V-Mo compound V3Mo5 [P4/mmm], under 4 GPa
functional: r2SCAN+rVV10
remark: doubtful: the average over energy may be far from the value at the Fermi level itself, and can even change the other way
electronic DOS in a window of about ±0.2 eV centered on the Fermi energy: 0.534 states/eV per atom

calcium difluoride (CaF2) [Fm-3m]
functional: HISS+SOC
calculated bandgap energy: 10.57 eV
experiment: band gap 12.0 eV (approximate value)